Calculated properties

one-shot HSE06 on r²SCAN+rVV10 orbitals and geometries gives a slab model of the orthorhombic Pca21 ZrO2 (101) surface (free-standing, 8 cation layers) (polar axis c, with 4 H2O taken up on each face and 1 × (H⁺ taken off on the positive face and H⁺ added on the negative face) per 37 Å² cell) (remark: not checked against measurements; some molecules are loosely bound and turn easily; sensitive to the arrangement of H; the k-mesh can miss a band edge) an electron affinity χ of the negatively poled surface, referenced to the bulk conduction band minimum of 0.28 eV.
HSE06-D3(BJ)//r²SCAN+rVV10 predicts that the ligand transfer F* + Al(CH3)3 → CH3* + AlF(CH3)2, which hands CH3 to a top Al atom (originally bonded to 5 F) on α-AlF3(11-20) slab (1.39 nm² cell) (remark: r2SCAN+rVV10 missed its lab check on barriers; a higher saddle may lie on the way; a more strongly bound state lies off this path) has an overall barrier including desorption (largest rise from any state to a later one) of 1.77 eV.
DFT-r2SCAN predicts that a rhodium dopant on a zinc site in wurtzite ZnO (P6_3mc, No. 186) (neutral, 3 unpaired electrons) has a Rh displacement from the ideal lattice site of 0.01 angstrom.
optB88-vdW on rev-vdW-DF2 geometries predicts that an ordered monolayer of the sulfonic acid C6H6O3S (R-SO3H → RSO3* + H*, R = phenyl, H* on a surface anion) on bare rutile SnO2(110) (remark: not checked against measurements; sensitive to the slab's thickness; a small difference, which magnifies errors; at one density or more, not every molecule is bonded to the surface) has an incremental reaction energy per added molecule (3.11 → 4.66 nm⁻², negative if exothermic) of -1.1 eV.